Formula & Space group & System & Theory & Remark & Result \\
\hline
PdSn & Pnma & (001) surface, 6.3 Å film & DFT-PBEsol & - & density of states within about 0.2 eV of the Fermi energy 0.524 states/eV per atom \\
NaYAgIn & P4mm, #99 & (110) facet, 10.3-Å-thick slab & DFT (LDA) & - & density of states within about 0.2 eV of the Fermi energy 0.634 states/eV per atom \\
Cd2NF & R-3m & (11-20) surface, 3.5 Å film & DFT-PBEsol & - & density of states within about 0.2 eV of the Fermi energy 0.347 states/eV per atom \\
CdAl5 & P2/m, #10 & - & DFT-PBE & - & density of states within about 0.2 eV of the Fermi energy 0.388 states/eV per atom \\
face-centered cubic copper & - & (110) facet, 7.5-Å-thick slab & WC & - & density of states within about 0.2 eV of the Fermi energy 0.324 states/eV per atom \\
PdSe2 & Pa-3 & (001) surface, 9.3 Å film & DFT-PBEsol & doubtful & density of states within about 0.2 eV of the Fermi energy 0.455 states/eV per atom \\
CoCu4 & C2/m, #12 & (100) facet, 7.3-Å-thick slab & DFT-PBEsol & - & density of states within about 0.2 eV of the Fermi energy 0.879 states/eV per atom; spin polarization around the Fermi energy -55.62 %; largest local magnetic moment (spin contribution) 1.552 μB \\
Pd & - & (10-10) film, about 14 Å thick, with Ag for the outermost Pd & PW91 & - & density of states within about 0.2 eV of the Fermi energy 1.862 states/eV per atom \\